DFT results

r²SCAN+rVV10 run on Ce2SeCl2F2 in R-3m finished: layer thickness between outermost nuclei = 7.60 Å, layer strain when freed = 0.0 %, layer spacing in the crystal = 10.36 Å, shortest contact between layers = 3.67 Å
r²SCAN+rVV10 run on Nb2SiTe4 in P2/m finished: layer thickness between outermost nuclei = 4.14 Å, layer spacing in the crystal = 7.34 Å, shortest contact between layers = 3.87 Å
r²SCAN+rVV10 run on ThSbNSe2 in P4/nmm finished: layer thickness between outermost nuclei = 11.35 Å, layer strain when freed = -0.2 %, layer spacing in the crystal = 14.47 Å, shortest contact between layers = 3.49 Å
r²SCAN+rVV10 run on NiMnTe4 in P2/m finished: layer thickness between outermost nuclei = 3.06 Å, layer spacing in the crystal = 5.58 Å, shortest contact between layers = 3.50 Å
r²SCAN+rVV10 run on Ag(AsF6)2 in P-1 finished: layer thickness between outermost nuclei = 7.05 Å, layer spacing in the crystal = 8.01 Å, shortest contact between layers = 2.84 Å
r²SCAN+rVV10 run on CrTi3Se8 in R-3m finished: layer thickness between outermost nuclei = 3.11 Å, layer strain when freed = -0.3 %, layer spacing in the crystal = 6.26 Å, shortest contact between layers = 3.77 Å
r²SCAN+rVV10 run on SrCeBr6 in C2/c finished: layer thickness between outermost nuclei = 3.21 Å, layer spacing in the crystal = 6.22 Å, shortest contact between layers = 3.82 Å
r²SCAN+rVV10 run on C20H20CdN2O8 in P-1 finished: layer thickness between outermost nuclei = 5.66 Å, layer spacing in the crystal = 4.23 Å, shortest contact between layers = 1.83 Å